Computed values

PBE0 run on cadmium(II) telluride (CdTe) [P3m1], neutral missing cadmium atom (v_Cd), 36-atom cell (remark: doubtful: the step to a band edge, which was taken from another method's bands, may not hold here) finished: calculated widest DOS gap near the Fermi level EF = 1.373 eV, calculated energy gap between occupied and unoccupied states = 0.718 eV; vs experimental value: undoped CdTe (sphalerite, F-43m): band gap 1.5 eV (at Γ)